Ge₁₀Sn₃SiC₂ (Cm, No. 8) | PBEsol | formation energy 0.3 eV per atom
CsLiZrF₆ (112̄0) surface (P312, No. 149), slab thickness = 5.5 Å | BEEF-vdW (remark: doubtful: it includes the strain energy of another functional's geometry) | surface energy 0.2 J/m²
Ag₂TeI₆ (R3̄, No. 148) | r²SCAN+rVV10 | electron effective mass 1.42 electron masses
SrCaAuN (Cmcm), (110) surface, 10.8 Å film | rMS-RPBEl (remark: doubtful: it includes the strain energy of another functional's geometry) | surface energy 0.9 J/m²
TaIr (Pmma, No. 51), iridium-site germanium (site 1 of 2), sublattice concentration 1/12 | PBEsol | substitution energy 1.0 eV
BaSrMnO4 (I4mm), La substituting for Sr, 1 in 4 | r²SCAN+rVV10 | computed widest gap near the Fermi level 0.532 eV | computed gap between filled and empty levels 0.000 eV
Ta₆FeAlGa (P6̄, No. 174) | PBEsol+DMFT | computed band gap 0.0 eV
T-yttrium niobate | HSE06 | formation energy -3.4 eV per atom
TlFeSe2 (C2/m), (100) surface, 10.3 Å film | PBEsol (remark: not the ground state; doubtful) | density of states within about 0.2 eV of the Fermi level 0.693 states/eV per atom
Sc₂AsTe (112̄0) surface (P6₃/mmc, No. 194), slab thickness = 9.8 Å | r²SCAN | work function 3.7 eV
Mg3HgSe4 (Pmn21), Bi substituting for Hg, 1 in 4 | HSE06 | computed widest gap near the Fermi level 1.457 eV | computed gap between filled and empty levels 0.706 eV | net spin moment of the cell 1 μB | largest spin moment on one atom 0.353 μB
Ca4Pt2Pd (R-3m) | PBEsol | lowest optical phonon at the zone centre (negative if imaginary) 60.55 cm⁻¹